Simulation summary

a monoclinic Nb2Se3(10-1) slab (P21/m) (top layer Se, then Se and Se) was studied in r2SCAN, where its surface energy equals 0.1 J/m^2.

an orthorhombic MgTi3Zn4(001) slab (Pmmm) (top layer MgZn, then TiZn and, on the other side, top layer TiZn, then TiZn and TiZn) was studied in r2SCAN, where its surface energy γ̄ (mean of top and bottom surfaces) equals 1.38 J/m^2 and its directionally averaged mean tensile surface stress f equals 0.8 N/m.

A Dy-on-Hf substitution (Dy_{Hf}) in 1T-HfS2 (defect formation energy minimized over growth conditions) was studied in r2SCAN+rVV10 with HSE06 band edges, where its formation energy ΔEf with the Fermi level at the center of the bandgap equals 0.79 eV.

a monoclinic MnSO3·3H2O(10-1) slab (P21/c) (top layer H (out of OH), then OH, OH, S, O (out of OH), H, O, Mn, OH2, O, O, OH2, Mn, O, H, OH, S, OH, OH, OH, OH, S, OH and H) was studied in r2SCAN+U+rVV10, where its surface energy equals 0.5 J/m^2.

Within r2SCAN, Ar interstitial migration in corundum Al2O3 (net charge 0) (remark: The lowest form's or the saddle's largest moves, in the smaller cell and then in HSE06, add up to over 0.8 Å, so HSE06's value is less sure) is found to have a migration barrier in the (0 0 1) plane of 1.22 eV and an upper limit on E_mig for 3D diffusion of 2.59 eV.

A random solid solution of CoSn1.5Ta0.5 (I4/mcm) was studied in r2SCAN, where its average magnitude of the local Co spin moment (atomic spheres) equals 0.55 μB.

An O–O defect pair (O_{i}–O_{i}) in beta-Ga2O3 was studied in HSE06 (remark: O_i–O_i(-4) may not be converged), where its metastable (3−/4−) level relative to the valence band maximum equals 3.39 eV and its metastable (3−/4−) level's depth below the conduction band minimum equals 0.79 eV.

An Al-on-Zr substitution (Al_{Zr}) in rhombohedral Sr6CaZr(BO3)6 (R-3) was studied in HSE06 (remark: further charges may be stable), where its (0/−) level relative to the valence band maximum equals 0.77 eV and its (0/−) level's depth below the conduction band minimum equals 5.32 eV.

CrGeSe4 (C2/m) was studied in r2SCAN+rVV10, where its volume equals 22 Å³/atom.

Cl on O's site in Bi6ZnO7(PO4)2 (C2) (site 4c at 0.07 0.91 0.71, in the growth that favours it most) was studied in r2SCAN with HSE06 band edges (remark: further charges may be stable), where its defect formation energy of the +1 charge state for EF at the valence band edge equals -1.14 eV, its defect formation energy of the 0 charge state for EF at the valence band edge equals 1.99 eV and its defect formation energy of the -1 charge state for EF at the valence band edge equals 6.25 eV.

The (100) surface of Sr6Sc2Al4O15 (C2) (ending in O over SrScO and Al, from the bulk band edges) was studied in r2SCAN, where its ionization energy equals 5.0 eV.

Within r2SCAN, an orthorhombic Sc2Nb3Si4(010) slab (Pnma) (top layer Si, then Sc) is found to have an electron work function of 4.9 eV.

Within r2SCAN, the (010) surface of Sm3InS6 (Pnnm) (ending in half a plane of In over S, from the bulk band edges) (remark: 4f levels left out) is found to have an ionization energy of 6.4 eV.

P interstitial migration in zinc-blende ZnS (singly negative) was studied in HSE06 (remark: this method missed its lab check), where its barrier to long-range migration in 3D equals 0.82 eV.

Within r2SCAN with HSE06 band edges, a N-on-B antisite defect (N_{B}) in monoclinic Al7BN8 (Cm) is found to have a zero-phonon line for electron capture in charge state 0 of 3.11 eV, a lattice relaxation energy for electron capture by the 0 charge state of 2.58 eV, a mean phonon energy ħω for electron capture at q = 0 of 46 meV, a Huang–Rhys factor (lower bound) for electron capture in the 0 charge state of 56.7 and a classical barrier for nonradiative electron capture in the 0 charge state of 0.03 eV.

A random solid solution of Sn0.75Mn0.25S (Pnma) was studied in r2SCAN+rVV10 (remark: The cell didn't keep the structure that is given, since its atoms moved up to 1.4 Å from their sites, so its values are those of a distorted form), where its mean Sn–S bond distance in the given structure equals 2.89 Å and its mean Mn–S bond distance in the given structure equals 2.64 Å.